Computed values

## tetragonal Cu2TiZn (P4/mmm)
r2SCAN meta-GGA results
minimum Cu–Zn interatomic distance: 2.53 Å
minimum Ti–Cu interatomic distance: 2.69 Å

## rhombohedral BiF6Sc (R-3)
r2SCAN meta-GGA results
minimum Sc–F interatomic distance: 2.02 Å
minimum Bi–F interatomic distance: 2.27 Å